With r2SCAN meta-GGA, we obtain for BaSc3Te6 [C2/m] a net magnetic moment μ of 0.00 μB/atom.
Calculations on V3O4 [I4/mmm] with r2SCAN meta-GGA yield a net magnetic moment μ of 0.00 μB/atom.
Calculations on TiMoN2 [P63/mmc] with r2SCAN meta-GGA yield a net magnetic moment μ of 0.00 μB/atom.
With optB86b-vdW, we obtain for AgAuS2 [C2/m] a net magnetic moment μ of 0.00 μB/atom.
With r2SCAN meta-GGA, we obtain for Li3AuZnAlAs3 [C2221] a net magnetic moment μ of 0.00 μB/atom.
Calculations on MgZr2N3 [C2/c] with r2SCAN meta-GGA yield a net magnetic moment μ of 0.00 μB/atom.
Calculations on PbSnTeSe [R3m] with r2SCAN+rVV10 yield a net magnetic moment μ of 0.00 μB/atom.
Calculations on Nb5O8F7 [C2/m] with r2SCAN+rVV10 (remark: the magnetic order is undecided) yield a net magnetic moment μ of 0.00 μB/atom.
Calculations on YZr2N3 [P4/nmm] with r2SCAN meta-GGA yield a net magnetic moment μ of 0.00 μB/atom.
With r2SCAN+rVV10, we obtain for BiInSe [Pnma] a net magnetic moment μ of 0.00 μB/atom.
With r2SCAN+rVV10, we obtain for Na2SnBrCl3 [Imm2] a net magnetic moment μ of 0.00 μB/atom.
Calculations on PdSi3P4 [I-42m] with r2SCAN+rVV10 yield a net magnetic moment μ of 0.00 μB/atom.
Calculations on normal spinel Mg2SnO4 [Fd-3m] with r2SCAN meta-GGA yield a net magnetic moment μ of 0.00 μB/atom.
With r2SCAN+U, we obtain for AlMoO3 [R3c] a net magnetic moment μ of 0.00 μB/atom.
Calculations on GdAuO3 [Pbcm] with r2SCAN meta-GGA yield a net magnetic moment μ of 0.00 μB/atom.
With r2SCAN meta-GGA, we obtain for Ta9Ir8AuGa2Ge7 [P3m1] a net magnetic moment μ of 0.00 μB/atom.
Calculations on RhVO4 [Pnc2] with r2SCAN+U yield a net magnetic moment μ of 0.00 μB/atom.
With r2SCAN meta-GGA, we obtain for Sc3Rh4In [Im-3m] a net magnetic moment μ of 0.00 μB/atom.
Calculations on Sr3(BO3)P [P63/mmc] with r2SCAN meta-GGA yield a net magnetic moment μ of 0.00 μB/atom.
With DFT (PBEsol), we obtain for Sr2OsC2 [Pnma] a net magnetic moment μ of 0.00 μB/atom.
With r2SCAN meta-GGA, we obtain for SrRhGeH [P4/mmm] a net magnetic moment μ of 0.00 μB/atom.
With r2SCAN+rVV10, we obtain for Zr2Co2SnTe [I-42d] a net magnetic moment μ of 0.00 μB/atom.
Calculations on NaYB8 [Cmmm] with r2SCAN meta-GGA yield a net magnetic moment μ of 0.00 μB/atom.
Calculations on Sr6Mg23Bi [Fm-3m] with r2SCAN meta-GGA yield a net magnetic moment μ of 0.00 μB/atom.